DFT (r2SCAN) gives a Zn atom (bonded to 4 O; 2.96 Å from the defect) at an O vacancy holding one H (charge +1; as H on metal; the missing O was bonded to 1 In and 2 Ga; nearest metals Ga at 1.7 Å, In at 2.2 Å, Ga at 2.5 Å, Zn at 3.0 Å and Ga at 3.5 Å) in amorphous InGaZnO4 of low density (5.53 g/cm³) (remark: such values missed their lab check; a learned potential made the glass) a ⁶⁷Zn C_Q of -14.5 MHz and an electric field gradient asymmetry parameter of 0.53.